Calculated properties

rhombohedral scandium gallium oxide (ScGa3O6) in R3 by GFN1-xTB (tight binding) -> bulk modulus 127 GPa
monoclinic LiAsI4 in C2/m by PBEsol+D3 -> formation enthalpy -1.01 eV atom⁻¹
hexagonal BiSb (bismuth antimonide) in P6_3/mmc by PET-OMat-S (machine-learned potential) -> average volume per atom 33.0 Å³ per atom
monoclinic ordered Sn0.5Si0.5O2 in P2, -1.2% biaxial strain in the (100) plane by HSE06@PBE -> calculated VBM–CBM gap 3.99 eV